Calculations on cubic TiV$_2$In in Fm$\bar{3}$m with r²SCAN yield a bulk modulus K of 111 GPa.

With r²SCAN, we obtain for Li2RuNbO6 in Pc a bulk modulus K of 134 GPa.

Calculations on tetragonal Mn$_2$PtGe in P4/mmm with r²SCAN yield a bulk modulus K of 129 GPa.

With r2SCAN+rVV10, we obtain for monoclinic Cr$_4$SeS$_5$ in C2 a bulk modulus K of 89 GPa.

Calculations on V3Mn2Fe in P-3m1 with r²SCAN yield a bulk modulus K of 103 GPa.

With r2SCAN+U, we obtain for rhombohedral NaMnFe$_3$W$_2$O$_{12}$ in R3 a bulk modulus K of 117 GPa.

With r2SCAN+rVV10, we obtain for orthorhombic B$_6$S in Pmna a bulk modulus K of 157 GPa.

Calculations on tetragonal K$_3$Ta$_2$TcO$_8$F in P4/mmm with r²SCAN yield a bulk modulus K of 164 GPa.

With r2SCAN+U, we obtain for LuCuO3 in P-1 a bulk modulus K of 159 GPa.

With r²SCAN, we obtain for triclinic Be$_2$Ni$_5$Mn$_4$Al$_2$Ge$_5$O$_{24}$ in P1 a bulk modulus K of 163 GPa.

With r²SCAN, we obtain for cubic Ba$_2$SrSeO$_6$ in Fm$\bar{3}$m a bulk modulus K of 116 GPa.

With r²SCAN, we obtain for monoclinic Ba$_3$Zn$_3$Sc$_2$S$_9$ in C2/c (without spin polarization) a bulk modulus K of 45 GPa.

With r²SCAN, we obtain for SrIr2As2 in I4/mmm a bulk modulus K of 98 GPa.

With r2SCAN+U, we obtain for orthorhombic LiZn$_2$CoMn$_2$O$_8$ in C222$_1$ a bulk modulus K of 173 GPa.

With r²SCAN, we obtain for Ti4GeSi7 in I212121 a bulk modulus K of 146 GPa.

Calculations on tetragonal V$_2$Cr$_4$Ga$_3$N$_3$ in I4mm with r²SCAN yield a bulk modulus K of 137 GPa.

With r2SCAN+D4, we obtain for rhombohedral S in R$\bar{3}$ a bulk modulus K of 15 GPa. In the lab, S (orthorhombic, Fddd) shows a bulk modulus of 7.7 GPa.

With r²SCAN, we obtain for rock salt YN in Fm$\bar{3}$m a bulk modulus K of 170 GPa.

With GGA-PBEsol, we obtain for rhombohedral Ti$_2$FeNiPbSb in R3m a bulk modulus K of 134 GPa.

Calculations on CdMn2S3 in Cc with r²SCAN yield a bulk modulus K of 60 GPa.

With r²SCAN, we obtain for hexagonal FeNi$_7$ in P$\bar{6}$m2 a bulk modulus K of 214 GPa.

Calculations on tetragonal Mn$_2$SiO$_4$ in I4/mmm with r²SCAN yield a bulk modulus K of 210 GPa. In experiments on Mn2SiO4 (olivine, Pnma), the bulk modulus is 131 GPa.

With r²SCAN, we obtain for monoclinic BiInO$_3$ in C2/c a bulk modulus K of 86 GPa.

With r2SCAN+U, we obtain for Mg2Mn2VO5 in Immm a bulk modulus K of 167 GPa.